First-principles data

Formula, Space group, Case, Method, Remark, Result
cubic MgHfIrAl, "F-43m, cubic", -, SCAN, -, theoretical energy gap 0.00 eV
orthorhombic Y2OS2, "Cmc2_1, orthorhombic", -, rVV10, -, incompressibility 92 GPa
TaV5C3, R3, on the lattice of TaNb5C3, WC, -, theoretical energy gap 0.00 eV
trigonal Al3BN2As2, "P3m1, trigonal", -, DFT-r2SCAN, without LO-TO splitting, maximum zone-center phonon frequency (no LO-TO splitting) 872 1/cm
rhombohedral BaSrSe2O6, "R-3, rhombohedral", -, DFT-HSE06, -, lattice parameter along the a axis 5.858 angstrom; cell parameter along the c axis 18.31 angstrom; density ρ 4.384 g/cc; mean nearest-neighbour distance 1.888 angstrom
rhombohedral NaCa2InCl6, "R3, rhombohedral", -, DFT-r2SCAN, -, volume 28.4 A^3/atom
PtAg3, Pm-3m, +2% biaxial strain in the (111) plane, DFT-r2SCAN, -, density of states within about 0.2 eV of the Fermi energy 0.273 states/eV per atom; strain energy Es 8.268 meV atom⁻¹; mean in-plane stress σ∥ (positive = tensile) 3.760 GPa
rhombohedral In3Ga2As4Sb, "R3m, rhombohedral", under 1.5 GPa, optPBE-vdW, -, volume 28.1 A^3/atom
trigonal Lu3As2Bi, "P-3m1, trigonal", -, LDA+U, -, density of states within about 0.2 eV of the Fermi energy 0.257 states/eV per atom
tetragonal NaBaAgSnS4, "I-4, tetragonal", under 3 GPa, DFT-r2SCAN, -, volume 24.2 A^3/atom
LuInSe2, R-3m, -, DFT-PBEsol, without LO-TO splitting, maximum zone-center phonon frequency (no LO-TO splitting) 165 1/cm
orthorhombic cadmium metatantalate (CdTa2O6), "Imm2, orthorhombic", -, DD-RSH-CAM, -, theoretical minimum direct band gap 5.227 eV
tetragonal Zr4WCr, "P4/mmm, tetragonal", -, BLYP, -, density of states within about 0.2 eV of the Fermi energy 1.580 states/eV per atom; spin polarization near the Fermi level -13.03 %; maximum site-projected spin moment 1.642 Bohr magnetons
trigonal CsRbTeF6, "P3, trigonal", -, DFT-HSE06, -, theoretical minimum direct band gap 6.343 eV
tetragonal Sr2CrO2Cl2, "I4/mmm, tetragonal", in the Sr2CoO2Cl2 lattice, DFT-HSE06, -, magnetization M 0.57 Bohr magnetons per atom
CaRu2Al3, P4/mmm, -, r²SCAN+rVV10, doubtful: it includes the strain energy of another functional's geometry, heat of formation -0.53 eV/atom
monoclinic Cu2Te2S, "C2/m, monoclinic", "(001) biaxial strain, ε = +3%", DFT-r2SCAN, -, softest optical mode frequency at q = 0 (negative if unstable) 40.18 1/cm
Ta4Mo3, P6/mmm, -, rVV10, -, volume 18.0 A^3/atom
tetragonal Co2NiZnN, "P4/mmm, tetragonal", -, DFT-r2SCAN, -, magnetization M 0.62 Bohr magnetons per atom
rhombohedral TiSiC2, "R3m, rhombohedral", [0001] axis strained uniaxially by -0.5%, DFT-PBEsol, -, theoretical minimum direct band gap 1.368 eV
cubic TiOsGa2, "F-43m, cubic", -, DFT-r2SCAN, -, density ρ 10.78 g/cc; mean nearest-neighbour distance 2.663 angstrom; lattice parameter along the a axis 6.150 angstrom; average distance from the Ga site to its 8 nearest neighbors 2.663 angstrom
orthorhombic In3Al2P3As2, "Imm2, orthorhombic", "(001) biaxial strain, ε = -1%", DFT-PBEsol, -, strain energy Es 1.467 meV atom⁻¹; mean in-plane stress σ∥ (positive = tensile) -0.978 GPa
monoclinic Sn2Pt2S3Se5, "Pm, monoclinic", -, rVV10, -, incompressibility 38 GPa
monoclinic Ti7MnGe4, "C2/m, monoclinic", -, DFT-PBEsol, -, minimum distance from Mn to its nearest neighbors 2.522 angstrom; largest Mn–ligand distance in the first coordination shell 2.545 angstrom